| crystal | space group | case | method | remark | substitution energy [eV] |
|---|---|---|---|---|---|
| trigonal ordered In0.75Ga0.25Te0.5Se0.5 | P3m1, trigonal | Sb substituting for Te (Sb_Te) (site 1 of 2), substituted fraction x = 1/8 | DFT-LDA | doubtful: it includes the strain energy of another functional's geometry | 1.2 |
| trigonal Al3NPAs | P3m1, trigonal | Si substituting for P (Si_P), substituted fraction x = 1/4 | DFT (PBEsol) | - | 2.3 |
| PtNiCuAl3 | R3m | Fe substituting for Ni, 1 in 4 | r2SCAN meta-GGA | - | 0.2 |
| hexagonal VSSe | P63mc, hexagonal | P substituting for S (P_S), substituted fraction x = 1/8 | DFT-LDA | doubtful: it includes the strain energy of another functional's geometry | 1.6 |
| ScIn3O6 | R3 | Sn substituting for Sc, 1 in 4 | DFT (PBEsol) | doubtful | 5.3 |
| Ca3Rh4Sn13 | Pm-3n | Pb substituting for Sn (12-fold site), 1 in 26 | PET-OMAD-S (machine-learned potential) | - | 0.1 |
| triclinic SnSi6C | P1, triclinic | Al substituting for Sn (Al_Sn), substituted fraction x = 1/4 | MACE-MPA-0 (machine-learned potential) | doubtful | -0.2 |
| α-PbO2-type stannic oxide | - | Ga substituting for Sn (Ga_Sn), substituted fraction x = 1/8 | BLYP | doubtful: it includes the strain energy of another functional's geometry | 1.5 |
| tetragonal gallium(III) arsenide | I-4m2, tetragonal | Te substituting for As (Te_As), -3% (001) epitaxial strain, dopant fraction 1/16 | optB86b-vdW | doubtful: it includes the strain energy of another functional's geometry | 1.2 |
| CeLaTa2S2 | P4mm | Sc substituting for Ce, 1 in 4 | MACE-MPA-0 (machine-learned potential) | - | 0.3 |
| trigonal InAl2P2As | P3m1, trigonal | Si substituting for As (Si_As), substituted fraction x = 1/9 | DFT (PBEsol) | - | 2.0 |
| tetragonal LaC2 | I4/mmm | Ba substituting for La, 1 in 8 | DFT (PBE) | doubtful: it includes the strain energy of another functional's geometry | 1.4 |